Computed values

Calculations on neutral H in an interstitial position in w-aluminum nitride (periodic cell with 36 atoms) with revPBE yield a net spin magnetic moment per cell of 1 Bohr magnetons and a highest spin moment of any atom of 0.491 Bohr magnetons.
With DFT-LDA, we obtain for Nb at the Mo position in WMoSTe<sub>3</sub> (P3m1) (site fraction 1/4) (remark: doubtful) a net spin magnetic moment per cell of 0.001 Bohr magnetons and a highest spin moment of any atom of 0.000 Bohr magnetons.
Calculations on P at the O position (site 3 of 4) in BST50 (BaSrTi<sub>2</sub>O<sub>6</sub>) (Cm) (doped with 16.7% phosphorus) with DFT (PBEsol) (remark: doubtful: the moment doesn't fit the electron count, so bands are partly filled on this k-mesh) yield a net spin magnetic moment per cell of 0.875 Bohr magnetons and a highest spin moment of any atom of 0.293 Bohr magnetons.
With HSEsol, we obtain for a neutral missing Rb atom (next to 4 F and 2 H) in Rb<sub>3</sub>KH<sub>2</sub>F<sub>2</sub> (I4/mmm) (periodic cell with 32 atoms) (remark: doubtful) a net spin magnetic moment per cell of 1 Bohr magnetons.
With r2SCAN+rVV10, we obtain for Re at the Cr position in Rb<sub>3</sub>Cr<sub>2</sub>Cl<sub>9</sub> (P6<sub>3</sub>/mmc) (site fraction 1/4) a net spin magnetic moment per cell of 11 Bohr magnetons and a highest spin moment of any atom of 2.638 Bohr magnetons.
With r2SCAN meta-GGA, we obtain for a neutral missing Ga atom in Cu<sub>2</sub>GaInO<sub>4</sub> (P-3m1) (periodic cell with 32 atoms) a net spin magnetic moment per cell of 3 Bohr magnetons and a highest spin moment of any atom of 0.240 Bohr magnetons.
Calculations on F at the O position (site 2 of 4) in HfTi<sub>3</sub>O<sub>8</sub> (P2/m) (doped with 12.5% fluorine) with DFT (PBE) yield a net spin magnetic moment per cell of 1 Bohr magnetons and a highest spin moment of any atom of 0.322 Bohr magnetons.
With r2SCAN meta-GGA, we obtain for N at the O position (site 1 of 2) in GeSiO<sub>4</sub> (C222<sub>1</sub>) (site fraction 1/16) a net spin magnetic moment per cell of 1 Bohr magnetons and a highest spin moment of any atom of 0.570 Bohr magnetons.
With PBE0, we obtain for N at the O position in cubic tungsten(VI) oxide (site fraction 1/24) a net spin magnetic moment per cell of 1 Bohr magnetons and a highest spin moment of any atom of 0.601 Bohr magnetons.
With mBJ, we obtain for Nb at the Zr position (site 1 of 2) in HfZr<sub>3</sub>O<sub>8</sub> (Amm2) (site fraction 1/6) a net spin magnetic moment per cell of 1 Bohr magnetons and a highest spin moment of any atom of 0.903 Bohr magnetons.
With PBEsol+D3, we obtain for Sb at the Se position (site 1 of 3) in aluminum selenide (Al<sub>2</sub>Se<sub>3</sub>) (Cc) (doped with 16.7% antimony) (remark: doubtful) a net spin magnetic moment per cell of 0.382 Bohr magnetons and a highest spin moment of any atom of 0.298 Bohr magnetons.
Calculations on a neutral O interstitial in Ba<sub>2</sub>MnO<sub>3</sub> (C2/c) (periodic cell with 24 atoms) with PW91+U (remark: not the ground state) yield a net spin magnetic moment per cell of 18 Bohr magnetons and a highest spin moment of any atom of 4.452 Bohr magnetons.